Calculated properties

Crystal  Method  Remark  Result
Ta2C(0001)/NaMgAs(101) interface, coincidence cell 4  r2SCAN+rVV10 with HSE06 band edges  this method failed a lab check: a barrier's change between two metals on one substrate  Schottky barrier to the conduction band 0.444 eV; Schottky barrier to the valence band 1.31 eV
Ni(001) on BeO(10−10) (wurtzite structure)  r2SCAN+rVV10 with HSE06 band edges  -  Schottky barrier to the conduction band 5.22 eV
P63mc Ru7B3(11-20) on Pmc21 ScAlN2(010) [wurtzite (10-10)]  r2SCAN+rVV10 with HSE06 band edges  this method failed a lab check: a barrier's change between two metals on one substrate  Schottky barrier to the conduction band 2.26 eV; Schottky barrier to the valence band 1.95 eV
monolayer MoTe2 on AuAl2(111)  r2SCAN+rVV10 with HSE06 band edges  this method failed a lab check: a barrier's change between two contacts, against spectra  Schottky barrier to the conduction band 0.549 eV; Schottky barrier to the valence band 0.826 eV
C2/m Nb2Se(001) on Pnnm RuSb2(101)  r2SCAN+rVV10 with HSE06 band edges  this method failed a lab check: a barrier's change between two metals on one substrate  Schottky barrier to the conduction band 0.245 eV; Schottky barrier to the valence band 0.277 eV
Zn(10-10)/single-layer SnSe2  r2SCAN+rVV10 with HSE06 band edges  this method failed a lab check: a barrier's change between two contacts, against spectra  Schottky barrier to the conduction band 0.0706 eV; Schottky barrier to the valence band 1.36 eV
Nb5Si3(110)/NiSi3P4(102) interface  r2SCAN+rVV10 with HSE06 band edges  this method failed a lab check: a barrier's change between two metals on one substrate  Schottky barrier to the conduction band 0.392 eV; Schottky barrier to the valence band 0.521 eV
Ag(111)/HgCdO2(11-1) interface  r2SCAN+rVV10 with HSE06 band edges  this method failed a lab check: a barrier's change between two metals on one substrate  Schottky barrier to the conduction band 0.0941 eV; Schottky barrier to the valence band 1.76 eV